With PBE0-D3(BJ)/SMD//B3LYP-D4, we obtain for the Si(SiH$_3$)$_3$–Cl + HF reaction in water (Si–Cl cleavage, cluster model of Si following a halogen etch) (3 additional explicit H₂O, etchant at 1 mol L⁻¹, associative reaction path) (remark: this method missed its lab check) a free energy of the pre-reaction complex with respect to the isolated reactants at 25 °C of 29.3 kJ/mol, a G$_{rel}$ of the Si–F bond-forming, H-transfer transition state TS1 (25 °C, zero at separated reactants) of 32.6 kJ/mol, a Gibbs energy of the addition intermediate at 25 °C measured from the isolated reactants of 19.1 kJ/mol and a G$_{rel}$ of the product complex (25 °C, reference: infinitely separated reactants) of 3.1 kJ/mol.

Calculations on cleavage of the scandium-nitrogen (Sc-N) bond of the ScN model cluster Sc(OH)F(H$_2$O)-NHSc(OH)$_2$(H$_2$O) by H$_2$O$_2$ in water, the O-O bond of H$_2$O$_2$ remaining whole (3 additional explicit H₂O, etchant at 1 mol L⁻¹, path starting with binding of the new group at the metal center) with r2SCAN-D4/SMD//B3LYP-D4 (remark: this method missed its lab check; includes the metal's uptake of water; the metal may hold too few waters; forms with a further bridge, which can be much lower, were left out) yield a free energy of the pre-reaction complex with respect to the isolated reactants at 25 °C of -79.8 kJ/mol, a G$_{rel}$ of the Sc–O bond-forming, H-transfer transition state TS1 (25 °C, zero at separated reactants) of -52.6 kJ/mol, a ΔG(INT) relative to isolated reactants (bond unbroken, new metal-bound group other than H₂O, T = 25 °C) of -99.5 kJ/mol, a ΔG(TS2, Sc–N cleavage + H transfer) vs. separated reactants at 25 °C of -60.9 kJ/mol and a G$_{rel}$ of the product complex (25 °C, reference: infinitely separated reactants) of -163.8 kJ/mol.

Calculations on Si–P bond cleavage of the Si(OH)$_3$–PH$_2$ cluster (P-doped Si model) by HF$_2$⁻ in water (3 additional explicit H₂O, etchant at 1 mol L⁻¹, associative reaction path) with PBE0-D3(BJ)/SMD//B3LYP-D4 (remark: this method missed its lab check) yield a free energy of the pre-reaction complex with respect to the isolated reactants at 25 °C of 8.0 kJ/mol, an activation free energy from the separated reactants to the first transition state (Si–F bond formation) at 25 °C of 52.6 kJ/mol, a relative Gibbs energy of intermediate 1 (adduct, 25 °C, separated reactants = 0) of 35.7 kJ/mol, a ΔG‡(TS2) with respect to the separated reactants for Si–P bond scission at 25 °C of 44.5 kJ/mol, a ΔG(IM2) relative to isolated reactants (bond cleaved, new group on central atom, T = 25 °C) of 22.8 kJ/mol and a ΔG‡ for H transfer via TS3 measured from the separated reactants at 25 °C of 25.6 kJ/mol.

Calculations on oxidation of Si(SiH$_3$)$_2$(OH)-H at its Si-H bond by H$_2$O$_2$ with added HF in aqueous solution (cluster model of Si) (+3 explicit H2O, [preassociated etchant] = 1 M, stepwise oxidation) with ωB97M-V/C-PCM//B3LYP-D4 (remark: this method missed its lab check) yield a free energy of the pre-reaction complex with respect to the isolated reactants at 25 °C of 20.8 kJ/mol, a Gibbs energy of the addition intermediate at 25 °C measured from the isolated reactants of 71.8 kJ/mol, a G(TS2) − G(separated reactants), H–O forming, Si–H breaking, O–O breaking, 3 H transfers, 25 °C of 121.1 kJ/mol and a G$_{rel}$ of the product complex (25 °C, reference: infinitely separated reactants) of -423.8 kJ/mol.

Calculations on solution-phase oxidation of the Ge-Ge linkage of GeH(OH)$_2$-GeH$_3$ (a molecular cluster representing germanium) by H$_2$O$_2$ together with HCl in water (+3 explicit H2O, [preassociated etchant] = 1 M, stepwise oxidation) with PBE0-D3(BJ)/SMD//B3LYP-D4 (remark: this method missed its lab check) yield a free energy of the pre-reaction complex with respect to the isolated reactants at 25 °C of 3.2 kJ/mol, a free energy of activation from the separated reactants to the first transition state at 25 °C (Ge–O bond formation with 2 hydrogen transfers) of 63.5 kJ/mol, a Gibbs energy of the addition intermediate at 25 °C measured from the isolated reactants of 36.8 kJ/mol, a free energy of the second transition state (Ge–O bond forming, Ge–Ge and O–O bonds breaking, hydrogen transfer) with respect to the isolated reactants at 25 °C of 116.0 kJ/mol and a G$_{rel}$ of the product complex (25 °C, reference: infinitely separated reactants) of -364.7 kJ/mol.

Calculations on the breaking of the Si-N bond of the SiN_x model cluster Si(NHSiH$_3$)(NH$_2$)$_2$-NH$_2$ by the H$_3$PO$_4$/H$_3$O⁺ pair in water (associative reaction path, 1 M etchant as a preformed complex, 3 added explicit waters) with ωB97M-V/SMD//B3LYP-D4 (remark: this method missed its lab check) yield a free energy of the pre-reaction complex with respect to the isolated reactants at 25 °C of -35.9 kJ/mol, an activation free energy from the separated reactants to the first transition state (Si–O bond formation) at 25 °C of -23.9 kJ/mol, a relative Gibbs energy of intermediate 1 (adduct, 25 °C, separated reactants = 0) of -94.0 kJ/mol, a Gibbs energy ΔG of the 2nd intermediate (addition complex) relative to the infinitely separated reactants at 25 °C of -94.5 kJ/mol, a ΔG‡(TS2) with respect to the separated reactants for Si–N bond scission at 25 °C of -62.8 kJ/mol and a G$_{rel}$ of the product complex (25 °C, reference: infinitely separated reactants) of -161.8 kJ/mol.

Calculations on the aqueous cleavage of the Si-N bond of Si(NHSiH3)3-NH2 (a cluster model of silicon nitride) by H3PO4 with H3O⁺ (3 further explicit waters, etchant at 1 mol/L, its parts already together, associative path) with PBE0-D3(BJ)/SMD//B3LYP-D4 (remark: this method missed its lab check) yield a free energy of the pre-reaction complex with respect to the isolated reactants at 25 °C of -15.3 kJ/mol, an activation free energy from the separated reactants to the first transition state (Si–O bond formation) at 25 °C of -5.5 kJ/mol, a relative Gibbs energy of intermediate 1 (adduct, 25 °C, separated reactants = 0) of -22.8 kJ/mol, a ΔG of TS2 vs. separated reactants (H transfer, 25 °C) of -26.6 kJ/mol, a Gibbs energy ΔG of the 2nd intermediate (addition complex) relative to the infinitely separated reactants at 25 °C of -45.9 kJ/mol and a ΔG‡ for Si-N bond cleavage via TS3 measured from the separated reactants at 25 °C of -28.3 kJ/mol.

With ωB97M-V/SMD//B3LYP-D4, we obtain for acid hydrolysis of the Si-O bond of Si(CH$_2$CH$_2$CF$_3$)(OH)$_2$-OSiH$_3$ by H$_3$O⁺ in water (cluster model of a low-k film or silane monolayer) (3 additional explicit H₂O, etchant at 1 mol L⁻¹, associative reaction path) (remark: this method missed its lab check; probably too high, as the hydronium must stay beside the bond) a free energy of the pre-reaction complex with respect to the isolated reactants at 25 °C of 41.8 kJ/mol, a free energy of activation from the separated reactants to the first transition state at 25 °C (Si–O bond formation with 2 hydrogen transfers) of 93.5 kJ/mol, a Gibbs energy of the addition intermediate at 25 °C measured from the isolated reactants of 81.2 kJ/mol, a ΔG(TS2, Si–O cleavage + H transfer) vs. separated reactants at 25 °C of 97.2 kJ/mol and a G$_{rel}$ of the product complex (25 °C, reference: infinitely separated reactants) of 54.7 kJ/mol.

Calculations on the aqueous cleavage of the Si-O bond of Si(CH2Cl)(CH3)2-OSiH3 (a cluster model of a silylated oxide or low-k film) by water (3 further explicit waters, in pure water, associative path) with ωB97M-V/SMD//B3LYP-D4 (remark: this method missed its lab check) yield a free energy of the pre-reaction complex with respect to the isolated reactants at 25 °C of 22.5 kJ/mol, an activation free energy from the separated reactants to the first transition state (Si–O bond formation) at 25 °C of 125.1 kJ/mol, a relative Gibbs energy of intermediate 1 (adduct, 25 °C, separated reactants = 0) of 123.6 kJ/mol, a Gibbs energy ΔG of the 2nd intermediate (addition complex) relative to the infinitely separated reactants at 25 °C of 132.7 kJ/mol, a ΔG‡(TS3) relative to separated reactants (Si–O scission + 2 H transfers, 25 °C) of 134.1 kJ/mol and a G$_{rel}$ of the product complex (25 °C, reference: infinitely separated reactants) of 32.7 kJ/mol.

With DLPNO-CCSD(T)/CBS//B3LYP-D4 plus ωB97M-V/SMD solvation, we obtain for the aqueous cleavage of the Si-H bond of SiH(NH2)2-H (a cluster model of hydrogen-rich nitride or polysilazane) by HF (3 additional explicit H₂O, etchant at 1 mol L⁻¹, associative reaction path) (remark: this method missed its lab check) a free energy of the pre-reaction complex with respect to the isolated reactants at 25 °C of 12.6 kJ/mol, an activation free energy from the separated reactants to the first transition state (Si–F bond formation) at 25 °C of 24.8 kJ/mol, a relative Gibbs energy of intermediate 1 (adduct, 25 °C, separated reactants = 0) of -49.8 kJ/mol, a ΔG(TS2) vs. separated reactants (Si–O formation, 2 H transfers, 25 °C) of 26.8 kJ/mol, a Gibbs energy ΔG of the 2nd intermediate (addition complex) relative to the infinitely separated reactants at 25 °C of -67.4 kJ/mol and a Gibbs free energy of TS3 relative to separated reactants (Si–H cleavage and H transfer, 25 °C) of 22.5 kJ/mol.

Calculations on Si-H bond cleavage in SiH(GeH$_3$)(OH)-H (SiGe cluster model) by aqueous HF (3 additional explicit H₂O, etchant at 1 mol L⁻¹, associative reaction path) with ωB97M-V/C-PCM//B3LYP-D4 (remark: this method missed its lab check) yield a free energy of the pre-reaction complex with respect to the isolated reactants at 25 °C of 24.8 kJ/mol, a Gibbs energy of the addition intermediate at 25 °C measured from the isolated reactants of 63.9 kJ/mol, a relative Gibbs energy of TS2 (Si-H cleavage and H transfer, 25 °C, separated reactants = 0) of 73.5 kJ/mol and a G$_{rel}$ of the product complex (25 °C, reference: infinitely separated reactants) of -70.8 kJ/mol.

With r2SCAN-D4/SMD//B3LYP-D4, we obtain for hydrolytic cleavage of the silicon–germanium bond of the SiGe model compound SiH$_3$-GeH$_3$ by H$_3$O⁺ in aqueous acid (3 more waters included explicitly, 1 mol dm⁻³ etchant, proceeds directly with no adduct) (remark: this method missed its lab check; probably too high, as the hydronium must stay beside the bond) a free energy of the pre-reaction complex with respect to the isolated reactants at 25 °C of 33.5 kJ/mol, a G(TS) − G(separated reactants) for Si–O bond making, Si–Ge bond breaking and 2 H transfers at 25 °C of 148.9 kJ/mol and a G$_{rel}$ of the product complex (25 °C, reference: infinitely separated reactants) of -11.9 kJ/mol.